According to r2SCAN+U, h-MnScO3 has an average linear thermal expansivity at T = 300 K of 7.3 ×10⁻⁶ K⁻¹, a mean coefficient of linear thermal expansion from 300 to 1000 K of 8.9 ×10⁻⁶ K⁻¹, a fully quasi-harmonic thermal expansion coefficient at 300 K of 7.5 ×10⁻⁶ K⁻¹, a Gruneisen constant at 300 K of 1.39, an isochoric temperature derivative of pressure at 300 K of 4.0 MPa/K and a ΔVZP/V_static of 0.80 % of volume.